Computed values

Task: estimate the SOGGA result for a copper-on-cobalt substitution (Cu_Co) (next to 4 Al and 4 Co) in cubic Co₃Al (#225) (1 in 24).
Answer: DOS within ~0.4 eV of E_F 1.200 states/eV per atom, spin polarisation of the electronic states near the Fermi level -65.73 %, total spin magnetic moment of the cell 31.53 μB and maximum atom-resolved spin moment 1.702 μB

Q: What does HSE12s give for a palladium-on-rhodium substitution (Pd_Rh) (site 1 of 2) in tetragonal La₈Rh₅Co (#82) (1 in 10)?
A: The DOS within ~0.4 eV of E_F is 0.475 states/eV per atom.

Task: estimate the HSE12s result for orthorhombic VPd₆Cu₅ (#65).
Answer: DOS within ~0.4 eV of E_F 0.377 states/eV per atom

Task: estimate the DFT-LDA result for Sn substituting for Ga (9-fold site) in CaAg6Ga4 (P-6m2) (1 in 12).
Answer: DOS within ~0.4 eV of E_F 0.354 states/eV per atom

Task: estimate the HSE06 hybrid DFT result for Pd substituting for Ni in MoRu2Ni (P4/mmm) (1 in 8).
Answer: DOS within ~0.4 eV of E_F 0.472 states/eV per atom

Task: estimate the r²SCAN+rVV10 result for an iron-on-zirconium substitution (Fe_Zr) in CdI2-type zirconium ditelluride (1 in 9).
Answer: DOS within ~0.4 eV of E_F 0.313 states/eV per atom, spin polarisation of the electronic states near the Fermi level 2.41 %, total spin magnetic moment of the cell 4.375 μB and maximum atom-resolved spin moment 3.601 μB

Task: estimate the GGA-PBEsol result for orthorhombic cobalt sulfarsenide (#31).
Answer: DOS within ~0.4 eV of E_F 0.155 states/eV per atom

Task: estimate the r2SCAN meta-GGA result for Co2CuAg4Al (P4mm).
Answer: DOS within ~0.4 eV of E_F 0.508 states/eV per atom and maximum atom-resolved spin moment 2.090 μB

Task: estimate the rMS-RPBEl result for Ga2S2Se (C2/m).
Answer: DOS within ~0.4 eV of E_F 0.190 states/eV per atom

Q: What does optPBE-vdW give for tetragonal ordered Mg₀.₂Cd₀.₈O (#87)?
A: The DOS within ~0.4 eV of E_F is 0.193 states/eV per atom.

Task: estimate the GGA-PBEsol result for cubic tellurium (#221).
Answer: DOS within ~0.4 eV of E_F 0.578 states/eV per atom

Task: estimate the HSE06 hybrid DFT result for a neutral rhodium-on-indium antisite defect (Rh_In) in trigonal Mg₆RhIn₂ (#157) (54-atom cell).
Answer: DOS within ~0.4 eV of E_F 0.324 states/eV per atom